First-principles data

formula; symmetry; system; theory; result
metavariscite-type InPO4·2H2O; -; (11-1) surface, outermost layer a half layer of H, subsurface H (out of O2H), 2 O (out of O2H), a half layer of H and 3 O; r²SCAN; "position of filled surface states above the valence band edge 0.91 eV; depth of empty surface states below the conduction band minimum 0.16 eV; direction-averaged surface stress (tensile positive) 1.0 N/m"
hexagonal tungsten bronze-type AlF3; -; (110) surface, outermost layer a half layer of Al2F2, subsurface 4 F; r²SCAN; "position of filled surface states above the valence band edge 1.17 eV; direction-averaged surface stress (tensile positive) 0.6 N/m"
LaO6SbSr2; P2_1/c, no. 14; (010) surface, outermost layer O, subsurface O and SrO; r²SCAN; "position of filled surface states above the valence band edge 0.36 eV; depth of empty surface states below the conduction band minimum 0.98 eV; direction-averaged surface stress (tensile positive) 0.6 N/m"
B6GaO18Sr6Y; R-3, no. 148; (3-2-12) surface, outermost layer O, subsurface O and 2 O; r²SCAN; "position of filled surface states above the valence band edge 0.79 eV; depth of empty surface states below the conduction band minimum 0.39 eV; direction-averaged surface stress (tensile positive) 0.6 N/m"